Relaxed structures from a DFT study of Rh on Au's site at the 1/2⟨110⟩ 60° dislocation in Au (Fm-3m)

They can include metastable forms and reference structures, such as a clean host or a free molecule. Learned potentials proposed many of the starting structures, and made any amorphous part.

The defect in the dipole's cell (Au629Rh), relaxed in PBEsol with the first 426 atoms held:
630
Lattice="43.9403 0 -0.7218 1.2405 28.2963 0.7132 0 0 8.6613" pbc="T T T"
Au 30.898 0.944 -0.379
Au 36.045 0.956 -0.277
Au 27.482 3.318 -0.309
Au 32.586 3.256 -0.284
Au 22.343 3.484 -0.265
Au 42.462 10.467 -0.264
Au 44.093 12.923 -0.321
Au 37.706 3.279 -0.156
Au 29.203 5.614 -0.243
Au 34.266 5.583 -0.192
Au 24.117 5.735 -0.234
Au 30.933 7.942 -0.177
Au 25.957 8.037 -0.189
Au 40.888 8.031 -0.162
Au 37.557 10.347 -0.157
Au 39.202 12.779 -0.186
Au 40.848 15.215 -0.201
Au 42.473 17.647 -0.219
Au 41.219 1.049 -0.068
Au 39.33 5.637 -0.109
Au 35.922 7.942 -0.146
Au 32.637 10.303 -0.128
Au 27.719 10.375 -0.126
Au 29.42 12.727 -0.066
Au 34.316 12.698 -0.105
Au 35.974 15.122 -0.09
Au 37.597 17.567 -0.061
Au 42.842 3.41 -0.025
Au 31.095 15.093 -0.016
Au 32.749 17.485 0.031
Au 39.181 20.022 -0.03
Au 34.386 19.933 0.081
Au 32.21 22.332 0.143
Au 37.485 22.38 0.122
Au 33.931 24.628 0.185
Au 3.418 10.666 0.269
Au 39.146 24.696 0.317
Au 30.442 26.945 0.264
Au 35.608 26.94 0.29
Au 1.867 8.208 0.388
Au 1.799 15.387 0.369
Au 40.818 26.998 0.543
Au 42.774 22.468 0.58
Au 0.494 5.775 0.713
Au 44.384 24.811 0.692
Au 2.457 1.239 0.805
Au 4.097 3.591 0.917
Au 33.466 0.942 1.093
Au 28.332 0.979 1.065
Au 7.662 1.351 1.085
Au 30.035 3.273 1.136
Au 35.143 3.259 1.212
Au 24.919 3.391 1.15
Au 19.751 3.582 1.217
Au 31.735 5.588 1.218
Au 26.666 5.664 1.198
Au 21.545 5.822 1.233
Au 5.761 5.899 1.224
Au 43.357 8.107 1.224
Au 40.011 10.398 1.245
Au 41.647 12.837 1.196
Au 43.294 15.285 1.17
Au 38.634 0.983 1.28
Au 9.334 3.659 1.262
Au 14.542 3.7 1.284
Au 36.798 5.597 1.295
Au 16.305 5.97 1.303
Au 33.429 7.931 1.283
Au 28.44 7.978 1.257
Au 38.409 7.977 1.301
Au 23.492 8.119 1.263
Au 18.646 8.322 1.307
Au 30.175 10.324 1.317
Au 35.1 10.313 1.308
Au 36.76 12.731 1.304
Au 38.409 15.168 1.304
Au 40.026 17.601 1.315
Au 41.597 20.023 1.274
Au 43.805 1.14 1.448
Au 40.27 3.332 1.357
Au 41.872 5.698 1.374
Au 11.007 5.981 1.366
Au 9.122 8.33 1.445
Au 13.89 8.419 1.369
Au 31.869 12.694 1.362
Au 33.537 15.089 1.395
Au 35.174 17.517 1.433
Au 10.721 10.801 1.496
Au 36.775 19.988 1.486
Au 4.005 22.616 1.545
Au 2.067 27.171 1.468
Au 5.866 10.718 1.619
Au 7.485 13.149 1.627
Au 9.132 15.587 1.625
Au 32.012 19.907 1.557
Au 7.477 20.34 1.625
Au 34.857 22.341 1.558
Au 31.326 24.63 1.641
Au 5.604 24.982 1.56
Au 7.237 27.334 1.633
Au 4.296 8.295 1.67
Au 4.246 15.476 1.737
Au 5.88 17.917 1.686
Au 2.531 20.204 1.712
Au 40.108 22.419 1.679
Au 36.535 24.66 1.654
Au 33.023 26.926 1.703
Au 0.971 10.565 1.813
Au 2.598 13.026 1.765
Au 0.98 17.745 1.847
Au 38.207 26.967 1.826
Au 41.772 24.726 1.986
Au 43.414 27.073 2.108
Au 1.488 3.501 2.22
Au 3.093 5.848 2.314
Au 5.052 1.319 2.366
Au 30.898 0.944 2.508
Au 36.045 0.956 2.61
Au 10.262 1.38 2.627
Au 27.482 3.318 2.578
Au 32.586 3.256 2.603
Au 22.343 3.484 2.622
Au 6.723 3.623 2.591
Au 29.203 5.614 2.644
Au 42.462 10.467 2.623
Au 44.093 12.923 2.566
Au 44.024 20.101 2.555
Au 37.706 3.279 2.731
Au 11.938 3.695 2.737
Au 17.148 3.66 2.698
Au 34.266 5.583 2.695
Au 24.117 5.735 2.653
Au 18.942 5.908 2.709
Au 30.933 7.942 2.711
Au 35.922 7.942 2.741
Au 25.957 8.037 2.698
Au 40.888 8.031 2.725
Au 21.054 8.219 2.725
Au 37.557 10.347 2.73
Au 39.202 12.779 2.701
Au 40.848 15.215 2.687
Au 42.473 17.647 2.668
Au 41.219 1.049 2.819
Au 39.33 5.637 2.779
Au 8.383 5.939 2.796
Au 13.651 5.997 2.784
Au 11.514 8.386 2.846
Au 16.263 8.397 2.781
Au 32.637 10.303 2.759
Au 27.719 10.375 2.761
Au 29.42 12.727 2.821
Au 34.316 12.698 2.782
Au 35.974 15.122 2.797
Au 37.597 17.567 2.826
Au 42.842 3.41 2.863
Au 13.146 10.839 2.897
Au 31.095 15.093 2.871
Au 32.749 17.485 2.918
Au 39.181 20.022 2.857
Au 1.439 22.538 2.922
Au 3.031 24.902 2.941
Au 6.713 8.3 2.967
Au 8.297 10.752 2.992
Au 9.92 13.196 3.019
Au 34.386 19.933 2.969
Au 32.21 22.332 3.03
Au 37.485 22.38 3.009
Au 6.548 22.679 3.028
Au 4.653 27.264 2.984
Au 5.044 13.1 3.134
Au 6.69 15.538 3.118
Au 8.333 17.971 3.086
Au 4.998 20.283 3.091
Au 33.931 24.628 3.072
Au 8.168 25.039 3.072
Au 3.418 10.666 3.156
Au 3.428 17.845 3.199
Au 39.146 24.696 3.204
Au 30.442 26.945 3.151
Au 35.608 26.94 3.177
Au 9.827 27.364 3.191
Au 1.867 8.208 3.275
Au 1.799 15.387 3.256
Au 40.818 26.998 3.43
Au 42.774 22.468 3.467
Au 0.494 5.775 3.6
Au 44.384 24.811 3.579
Au 2.457 1.239 3.692
Au 4.097 3.591 3.804
Au 33.466 0.942 3.98
Au 28.332 0.979 3.952
Au 7.662 1.351 3.972
Au 30.035 3.273 4.023
Au 24.919 3.391 4.037
Au 35.143 3.259 4.099
Au 19.751 3.582 4.104
Au 9.334 3.659 4.149
Au 31.735 5.588 4.105
Au 26.666 5.664 4.085
Au 21.545 5.822 4.12
Au 5.761 5.899 4.111
Au 28.44 7.978 4.144
Au 43.357 8.107 4.111
Au 40.011 10.398 4.132
Au 41.647 12.837 4.083
Au 43.294 15.285 4.057
Au 38.634 0.983 4.167
Au 40.27 3.332 4.244
Au 14.542 3.7 4.171
Au 36.798 5.597 4.182
Au 16.305 5.97 4.191
Au 33.429 7.931 4.17
Au 38.409 7.977 4.188
Au 23.492 8.119 4.15
Au 18.646 8.322 4.194
Au 30.175 10.324 4.204
Au 35.1 10.313 4.195
Au 31.869 12.694 4.249
Au 36.76 12.731 4.191
Au 38.409 15.168 4.191
Au 40.026 17.601 4.202
Au 41.597 20.023 4.161
Au 43.805 1.14 4.335
Au 41.872 5.698 4.261
Au 11.007 5.981 4.253
Au 9.122 8.33 4.332
Au 13.89 8.419 4.257
Au 33.537 15.089 4.282
Au 35.174 17.517 4.32
Au 10.721 10.801 4.383
Au 32.012 19.907 4.444
Au 36.775 19.988 4.373
Au 34.857 22.341 4.445
Au 4.005 22.616 4.433
Au 5.604 24.982 4.447
Au 2.067 27.171 4.355
Au 5.866 10.718 4.506
Au 7.485 13.149 4.514
Au 9.132 15.587 4.512
Au 7.477 20.34 4.512
Au 31.326 24.63 4.528
Au 36.535 24.66 4.541
Au 7.237 27.334 4.52
Au 4.296 8.295 4.557
Au 4.246 15.476 4.624
Au 5.88 17.917 4.573
Au 2.531 20.204 4.599
Au 40.108 22.419 4.566
Au 33.023 26.926 4.59
Au 0.971 10.565 4.7
Au 2.598 13.026 4.652
Au 0.98 17.745 4.734
Au 38.207 26.968 4.713
Au 41.772 24.726 4.873
Au 43.414 27.073 4.996
Au 1.488 3.501 5.107
Au 3.093 5.848 5.201
Au 5.052 1.319 5.253
Au 30.898 0.944 5.395
Au 44.024 20.101 5.442
Au 36.045 0.956 5.497
Au 10.262 1.38 5.514
Au 27.482 3.318 5.465
Au 32.586 3.256 5.49
Au 22.343 3.484 5.51
Au 6.723 3.623 5.478
Au 29.203 5.614 5.531
Au 24.117 5.735 5.54
Au 42.462 10.467 5.51
Au 44.093 12.923 5.453
Au 37.706 3.279 5.618
Au 11.938 3.695 5.624
Au 17.148 3.66 5.586
Au 34.266 5.583 5.582
Au 18.942 5.908 5.596
Au 30.933 7.942 5.598
Au 35.922 7.942 5.628
Au 25.957 8.037 5.586
Au 40.888 8.031 5.612
Au 21.054 8.219 5.612
Au 32.637 10.303 5.647
Au 37.557 10.347 5.617
Au 27.719 10.375 5.648
Au 39.202 12.779 5.588
Au 40.848 15.215 5.574
Au 42.473 17.647 5.555
Au 41.219 1.049 5.706
Au 39.33 5.637 5.666
Au 8.383 5.94 5.683
Au 13.651 5.997 5.671
Au 11.514 8.386 5.733
Au 16.263 8.397 5.668
Au 29.42 12.727 5.709
Au 34.316 12.698 5.669
Au 35.974 15.122 5.685
Au 37.597 17.567 5.713
Au 39.181 20.022 5.744
Au 42.842 3.41 5.75
Au 13.145 10.839 5.784
Au 31.095 15.093 5.758
Au 32.749 17.485 5.805
Au 1.439 22.538 5.809
Au 3.031 24.902 5.828
Au 6.713 8.3 5.855
Au 8.297 10.752 5.879
Au 9.92 13.196 5.906
Au 34.386 19.933 5.856
Au 32.21 22.332 5.917
Au 37.485 22.38 5.896
Au 6.548 22.679 5.916
Au 4.653 27.264 5.871
Au 3.418 10.666 6.043
Au 5.044 13.1 6.021
Au 6.69 15.538 6.005
Au 8.333 17.971 5.973
Au 4.998 20.283 5.978
Au 33.931 24.628 5.959
Au 8.168 25.039 5.959
Au 30.442 26.945 6.038
Au 1.799 15.387 6.143
Au 3.428 17.845 6.086
Au 39.146 24.696 6.091
Au 35.608 26.94 6.064
Au 9.827 27.364 6.078
Au 1.867 8.208 6.162
Au 40.818 26.998 6.317
Au 42.774 22.468 6.354
Au 0.494 5.775 6.487
Au 44.384 24.811 6.466
Au 2.457 1.239 6.579
Au 4.097 3.591 6.692
Au 28.332 0.979 6.839
Au 33.466 0.942 6.867
Au 7.662 1.351 6.859
Au 30.035 3.273 6.91
Au 24.919 3.391 6.925
Au 43.294 15.285 6.944
Au 35.143 3.259 6.987
Au 19.751 3.582 6.991
Au 9.334 3.659 7.037
Au 31.735 5.588 6.992
Au 26.666 5.664 6.973
Au 21.545 5.822 7.007
Au 5.761 5.899 6.998
Au 28.44 7.978 7.031
Au 23.492 8.119 7.038
Au 43.357 8.107 6.999
Au 40.011 10.398 7.019
Au 41.647 12.837 6.971
Au 41.597 20.023 7.048
Au 38.634 0.983 7.053
Au 40.27 3.332 7.131
Au 14.542 3.7 7.058
Au 36.798 5.597 7.069
Au 41.872 5.698 7.149
Au 11.007 5.981 7.14
Au 16.305 5.97 7.078
Au 33.429 7.931 7.057
Au 38.409 7.977 7.075
Au 18.646 8.322 7.081
Au 13.89 8.419 7.144
Au 30.175 10.324 7.091
Au 35.1 10.313 7.083
Au 31.869 12.694 7.136
Au 36.76 12.731 7.079
Au 38.409 15.168 7.079
Au 40.026 17.601 7.09
Au 43.805 1.14 7.223
Au 9.122 8.33 7.219
Au 33.537 15.089 7.17
Au 35.174 17.517 7.208
Au 2.067 27.171 7.242
Au 10.721 10.801 7.27
Au 32.012 19.907 7.332
Au 36.775 19.988 7.26
Au 34.857 22.341 7.333
Au 4.005 22.616 7.32
Au 5.604 24.982 7.334
Au 4.296 8.295 7.444
Au 5.866 10.718 7.393
Au 7.485 13.149 7.402
Au 9.132 15.587 7.399
Au 7.477 20.34 7.399
Au 31.326 24.63 7.415
Au 36.535 24.66 7.429
Au 7.237 27.334 7.407
Au 2.598 13.026 7.539
Au 4.246 15.476 7.511
Au 5.88 17.917 7.461
Au 2.531 20.204 7.486
Au 40.108 22.419 7.454
Au 33.023 26.926 7.478
Au 0.971 10.565 7.586
Au 0.98 17.745 7.621
Au 38.207 26.967 7.601
Au 41.772 24.726 7.76
Au 43.414 27.073 7.883
Au 1.488 3.502 7.994
Au 5.052 1.319 8.14
Au 3.093 5.848 8.088
Au 44.024 20.101 8.33
Au 10.262 1.38 8.401
Au 6.723 3.623 8.365
Au 11.938 3.695 8.511
Au 17.148 3.66 8.472
Au 18.942 5.908 8.483
Au 21.054 8.219 8.499
Au 8.383 5.939 8.569
Au 13.651 5.997 8.558
Au 11.514 8.386 8.62
Au 16.263 8.397 8.555
Au 6.713 8.3 8.741
Au 13.146 10.839 8.671
Au 1.439 22.538 8.695
Au 3.031 24.902 8.715
Au 8.297 10.752 8.766
Au 9.92 13.196 8.793
Au 6.548 22.679 8.802
Au 8.168 25.039 8.846
Au 4.653 27.264 8.757
Au 5.044 13.1 8.908
Au 6.69 15.538 8.892
Au 8.333 17.971 8.86
Au 4.998 20.283 8.865
Au 3.428 17.845 8.973
Au 9.827 27.364 8.965
Au 25.76 1.046 -0.359
Au 20.598 1.244 -0.286
Au 24.539 12.894 -0.034
Au 26.215 15.23 0.037
Au 21.35 15.465 0.078
Au 27.896 17.573 0.101
Au 23.057 17.785 0.147
Au 29.634 19.94 0.146
Au 18.191 17.996 0.168
Au 24.827 20.123 0.202
Rh 19.93 20.295 0.222
Au 26.917 22.432 0.219
Au 28.717 24.677 0.23
Au 21.727 22.574 0.268
Au 23.511 24.843 0.302
Au 25.265 27.09 0.326
Au 20.111 27.287 0.394
Au 23.182 1.141 1.118
Au 18.013 1.332 1.192
Au 12.85 1.398 1.216
Au 25.274 10.453 1.324
Au 20.419 10.673 1.359
Au 15.573 10.833 1.417
Au 26.976 12.796 1.393
Au 22.107 13.011 1.428
Au 12.358 13.235 1.534
Au 17.241 13.202 1.472
Au 28.652 15.143 1.456
Au 23.782 15.342 1.504
Au 18.917 15.561 1.536
Au 30.321 17.504 1.512
Au 14.025 15.637 1.565
Au 25.474 17.676 1.572
Au 20.614 17.921 1.591
Au 10.792 18.01 1.619
Au 15.723 18.014 1.607
Au 27.244 20.022 1.621
Au 22.366 20.217 1.646
Au 12.462 20.394 1.639
Au 17.477 20.358 1.646
Au 29.553 22.365 1.626
Au 9.082 22.722 1.625
Au 24.315 22.516 1.691
Au 19.224 22.636 1.698
Au 14.147 22.738 1.702
Au 26.112 24.759 1.71
Au 10.733 25.062 1.704
Au 27.856 27.005 1.733
Au 20.951 24.939 1.77
Au 15.845 25.054 1.783
Au 22.685 27.196 1.807
Au 12.409 27.381 1.824
Au 17.545 27.348 1.856
Au 25.761 1.047 2.528
Au 20.597 1.245 2.601
Au 15.432 1.385 2.658
Au 22.841 10.559 2.781
Au 17.998 10.772 2.828
Au 24.538 12.894 2.853
Au 19.677 13.122 2.893
Au 14.799 13.239 2.944
Au 26.214 15.231 2.924
Au 21.348 15.469 2.962
Au 11.576 15.625 3.034
Au 16.472 15.609 2.993
Au 27.895 17.573 2.988
Au 23.044 17.796 3.033
Au 29.634 19.94 3.033
Au 13.256 18.025 3.052
Au 18.17 17.961 3.057
Au 24.822 20.124 3.084
Au 19.93 20.295 3.087
Au 9.966 20.378 3.069
Au 14.97 20.388 3.092
Au 26.92 22.433 3.106
Au 11.616 22.74 3.112
Au 28.718 24.678 3.117
Au 21.764 22.604 3.158
Au 16.687 22.712 3.158
Au 23.528 24.858 3.189
Au 18.402 25.001 3.221
Au 13.292 25.068 3.203
Au 25.271 27.097 3.213
Au 20.11 27.288 3.28
Au 14.98 27.38 3.297
Au 23.183 1.143 4.005
Au 18.013 1.331 4.079
Au 12.851 1.398 4.103
Au 25.273 10.455 4.212
Au 20.419 10.671 4.245
Au 15.573 10.831 4.304
Au 26.976 12.796 4.28
Au 22.106 13.015 4.316
Au 28.652 15.142 4.343
Au 12.357 13.235 4.421
Au 17.24 13.197 4.361
Au 23.779 15.346 4.389
Au 18.916 15.548 4.426
Au 30.321 17.504 4.399
Au 14.023 15.635 4.454
Au 25.469 17.68 4.458
Au 20.613 17.899 4.493
Au 10.792 18.01 4.506
Au 15.715 18.01 4.495
Au 27.241 20.021 4.508
Au 22.385 20.225 4.549
Au 12.466 20.395 4.525
Au 17.458 20.354 4.549
Au 29.557 22.365 4.512
Au 9.083 22.722 4.512
Au 24.327 22.518 4.579
Au 14.153 22.736 4.588
Au 19.221 22.662 4.604
Au 26.118 24.761 4.598
Au 10.733 25.063 4.591
Au 27.858 27.006 4.621
Au 20.954 24.948 4.658
Au 15.849 25.052 4.669
Au 22.687 27.2 4.695
Au 17.546 27.347 4.741
Au 12.409 27.382 4.71
Au 25.761 1.048 5.416
Au 20.597 1.245 5.488
Au 15.432 1.384 5.545
Au 22.842 10.558 5.668
Au 17.998 10.771 5.716
Au 24.538 12.897 5.739
Au 19.677 13.119 5.782
Au 14.799 13.239 5.832
Au 26.215 15.231 5.81
Au 21.348 15.47 5.859
Au 11.576 15.626 5.921
Au 16.472 15.61 5.882
Au 27.895 17.573 5.873
Au 23.044 17.796 5.925
Au 13.256 18.025 5.941
Au 18.17 17.962 5.937
Au 29.634 19.94 5.92
Au 24.823 20.125 5.981
Au 19.929 20.304 6.019
Au 9.966 20.378 5.956
Au 14.969 20.388 5.988
Au 26.921 22.433 5.993
Au 21.762 22.606 6.038
Au 11.617 22.74 5.998
Au 16.687 22.711 6.05
Au 28.718 24.678 6.005
Au 23.528 24.858 6.077
Au 18.401 25.002 6.118
Au 13.292 25.069 6.088
Au 25.271 27.096 6.101
Au 20.11 27.286 6.169
Au 14.979 27.382 6.184
Au 23.182 1.14 6.893
Au 18.014 1.331 6.966
Au 12.849 1.399 6.99
Au 25.274 10.455 7.098
Au 20.419 10.672 7.133
Au 15.573 10.832 7.191
Au 26.976 12.797 7.167
Au 22.107 13.011 7.202
Au 17.241 13.201 7.248
Au 28.652 15.143 7.23
Au 12.358 13.235 7.309
Au 23.783 15.343 7.277
Au 14.026 15.638 7.341
Au 18.917 15.558 7.314
Au 30.321 17.504 7.285
Au 25.475 17.677 7.343
Au 20.612 17.925 7.396
Au 10.792 18.01 7.393
Au 15.724 18.015 7.384
Au 27.244 20.022 7.394
Au 12.463 20.394 7.413
Au 29.553 22.364 7.4
Au 9.082 22.722 7.399
Au 22.368 20.222 7.452
Au 17.477 20.359 7.451
Au 24.315 22.516 7.469
Au 19.22 22.639 7.507
Au 14.148 22.739 7.473
Au 26.113 24.759 7.486
Au 20.95 24.938 7.546
Au 10.733 25.063 7.478
Au 27.856 27.005 7.508
Au 15.844 25.056 7.554
Au 22.684 27.195 7.582
Au 17.545 27.349 7.629
Au 12.409 27.381 7.598
Au 15.431 1.384 8.433
Au 22.842 10.557 8.555
Au 17.998 10.773 8.602
Au 19.677 13.122 8.668
Au 14.801 13.244 8.719
Au 11.577 15.626 8.808
Au 16.479 15.624 8.768
Au 13.257 18.025 8.827
Au 9.965 20.378 8.843
Au 14.965 20.39 8.871
Au 11.615 22.74 8.885
Au 16.672 22.721 8.935
Au 18.398 25.005 9.001
Au 13.291 25.068 8.976
Au 14.978 27.382 9.071

The defect in the perfect supercell (Au242Rh), relaxed in PBEsol with the first 39 atoms held:
243
Lattice="22.5026 0 1.4436 12.5015 21.2157 1.4436 0 0 8.6613" pbc="T T T"
Au 7.501 7.072 1.444
Au 9.168 9.429 1.444
Au 8.334 4.715 2.887
Au 10.001 7.072 2.887
Au 6.667 9.429 2.887
Au 11.668 9.429 2.887
Au 26.67 9.429 2.887
Au 18.336 11.787 2.887
Au 23.336 11.787 2.887
Au 20.002 14.144 2.887
Au 21.669 16.501 2.887
Au 7.501 7.072 4.331
Au 9.168 9.429 4.331
Au 20.836 11.787 4.331
Au 22.503 14.144 4.331
Au 8.334 4.715 5.774
Au 10.001 7.072 5.774
Au 6.667 9.429 5.774
Au 11.668 9.429 5.774
Au 26.67 9.429 5.774
Au 18.336 11.787 5.774
Au 23.336 11.787 5.774
Au 20.002 14.144 5.774
Au 21.669 16.501 5.774
Au 7.501 7.072 7.218
Au 9.168 9.429 7.218
Au 20.836 11.787 7.218
Au 22.503 14.144 7.218
Au 8.334 4.715 8.661
Au 10.001 7.072 8.661
Au 6.667 9.429 8.661
Au 11.668 9.429 8.661
Au 26.67 9.429 8.661
Au 18.336 11.787 8.661
Au 23.336 11.787 8.661
Au 20.002 14.144 8.661
Au 21.669 16.501 8.661
Au 20.836 11.787 10.105
Au 22.503 14.144 10.105
Au 2.481 0 1.438
Au 7.499 0 1.444
Au 12.509 0.001 1.443
Au 17.536 -0.002 1.427
Au 19.181 2.322 1.429
Au 4.163 2.354 1.442
Au 9.168 2.356 1.443
Au 14.171 2.355 1.445
Au 5.833 4.713 1.443
Au 10.835 4.713 1.443
Au 15.838 4.711 1.445
Au 12.503 7.071 1.443
Au 17.504 7.064 1.443
Au 14.169 9.43 1.444
Au 10.835 11.79 1.443
Au 15.835 11.786 1.444
Au 12.499 14.152 1.444
Au 14.166 16.505 1.445
Au 4.989 0 2.887
Au 10.004 0.001 2.887
Au 15.021 0 2.882
Au 16.68 2.348 2.883
Au 1.668 2.356 2.886
Au 6.665 2.355 2.887
Au 11.672 2.356 2.887
Au 21.673 2.359 2.891
Au 3.334 4.713 2.886
Au 13.337 4.713 2.888
Au 18.342 4.694 2.882
Au 23.335 4.714 2.886
Au 5 7.071 2.887
Au 15.004 7.069 2.887
Au 20.002 7.065 2.886
Au 25.002 7.071 2.887
Au 16.67 9.426 2.888
Au 21.668 9.427 2.887
Au 8.336 11.788 2.886
Au 13.334 11.79 2.888
Au 28.338 11.788 2.887
Au 14.999 14.147 2.888
Au 25.004 14.146 2.887
Au 30.006 14.148 2.886
Au 10.002 14.15 2.886
Au 11.662 16.522 2.883
Au 16.666 16.503 2.888
Au 26.672 16.506 2.886
Au 31.67 16.514 2.886
Au 13.322 18.868 2.883
Au 18.332 18.86 2.888
Au 23.338 18.861 2.888
Au 28.346 18.865 2.885
Au 33.323 18.89 2.87
Au 2.481 0 4.334
Au 7.498 0 4.33
Au 12.513 0 4.33
Au 22.489 0.004 4.33
Au 19.178 2.344 4.329
Au 4.162 2.354 4.331
Au 9.169 2.357 4.33
Au 14.178 2.353 4.331
Au 5.833 4.712 4.33
Au 10.835 4.714 4.33
Au 15.842 4.706 4.33
Au 20.835 4.714 4.33
Au 12.503 7.071 4.33
Au 17.506 7.059 4.33
Au 22.502 7.073 4.331
Au 14.17 9.428 4.33
Au 19.169 9.426 4.33
Au 24.17 9.431 4.331
Au 10.835 11.79 4.33
Au 15.834 11.788 4.33
Au 25.837 11.789 4.33
Au 17.501 14.145 4.33
Au 27.504 14.146 4.33
Au 12.497 14.156 4.331
Au 14.162 16.51 4.33
Au 19.168 16.502 4.331
Au 24.17 16.504 4.331
Au 29.169 16.502 4.33
Au 15.826 18.863 4.329
Au 20.835 18.86 4.331
Au 25.842 18.862 4.33
Au 30.833 18.855 4.335
Au 32.504 21.213 4.307
Au 4.993 -0.001 5.774
Au 10.004 0.001 5.773
Au 15.021 0 5.779
Au 20.003 0.002 5.796
Au 16.682 2.348 5.777
Au 1.657 2.351 5.775
Au 6.666 2.355 5.773
Au 11.671 2.356 5.773
Au 21.673 2.361 5.768
Au 3.331 4.71 5.775
Au 13.338 4.713 5.772
Au 18.342 4.694 5.777
Au 23.338 4.714 5.774
Au 4.999 7.07 5.774
Au 15.005 7.069 5.773
Au 20.002 7.065 5.775
Au 25.002 7.071 5.774
Au 16.67 9.426 5.773
Au 21.668 9.428 5.775
Au 8.336 11.789 5.774
Au 13.334 11.79 5.773
Au 28.337 11.787 5.774
Au 14.999 14.147 5.773
Au 25.003 14.146 5.774
Au 30.004 14.144 5.774
Au 10.002 14.151 5.775
Au 11.662 16.522 5.778
Au 16.666 16.503 5.773
Au 26.669 16.503 5.775
Au 31.671 16.502 5.774
Au 13.324 18.868 5.777
Au 18.332 18.861 5.773
Au 23.338 18.861 5.774
Au 28.336 18.86 5.774
Au 33.328 18.872 5.774
Au 30.017 21.212 5.774
Au 7.499 -0.001 7.218
Au 12.507 0.001 7.217
Au 17.537 0.001 7.233
Au 22.469 0.002 7.233
Au 19.183 2.326 7.233
Au 4.163 2.353 7.217
Au 9.167 2.357 7.217
Au 14.172 2.355 7.215
Au 5.832 4.712 7.217
Au 10.836 4.713 7.217
Au 15.838 4.711 7.215
Au 20.836 4.702 7.218
Au 12.503 7.071 7.217
Au 17.505 7.064 7.217
Au 22.501 7.068 7.218
Au 14.169 9.43 7.217
Au 19.169 9.426 7.218
Au 24.17 9.429 7.218
Au 10.835 11.79 7.217
Au 15.835 11.786 7.217
Au 25.838 11.789 7.218
Au 17.501 14.145 7.218
Au 27.505 14.146 7.218
Au 12.5 14.152 7.217
Au 14.166 16.505 7.216
Au 19.168 16.503 7.217
Au 24.17 16.504 7.218
Au 29.171 16.502 7.218
Au 15.833 18.861 7.216
Au 20.836 18.86 7.217
Au 25.841 18.862 7.219
Au 30.834 18.857 7.212
Au 4.995 -0.001 8.661
Au 10.003 0.001 8.661
Au 15.016 0.003 8.66
Rh 20.003 0 8.66
Au 21.649 2.326 8.662
Au 1.657 2.351 8.658
Au 6.666 2.355 8.661
Au 11.669 2.357 8.66
Au 16.666 2.359 8.662
Au 3.33 4.711 8.66
Au 13.337 4.713 8.661
Au 18.338 4.699 8.661
Au 23.327 4.7 8.66
Au 4.999 7.07 8.661
Au 15.003 7.071 8.661
Au 20.002 7.064 8.661
Au 24.999 7.067 8.661
Au 16.67 9.426 8.661
Au 21.668 9.427 8.662
Au 8.336 11.789 8.661
Au 13.334 11.79 8.661
Au 28.338 11.789 8.662
Au 15 14.145 8.661
Au 25.004 14.146 8.662
Au 30.006 14.15 8.662
Au 10.002 14.152 8.661
Au 11.665 16.517 8.661
Au 16.667 16.503 8.661
Au 26.673 16.506 8.662
Au 31.672 16.515 8.662
Au 13.338 18.857 8.66
Au 18.334 18.86 8.662
Au 23.338 18.861 8.661
Au 28.346 18.865 8.664
Au 33.325 18.893 8.674
Au 14.988 21.213 8.661
Au 22.468 -0.001 10.088
Au 20.834 4.701 10.103
Au 22.5 7.067 10.104
Au 19.169 9.426 10.105
Au 24.169 9.428 10.104
Au 25.837 11.788 10.105
Au 17.5 14.145 10.104
Au 27.507 14.15 10.105
Au 19.167 16.503 10.105
Au 24.171 16.504 10.105
Au 29.179 16.517 10.105
Au 15.832 18.861 10.107
Au 20.837 18.86 10.105
Au 25.84 18.863 10.105
Au 30.858 18.89 10.103
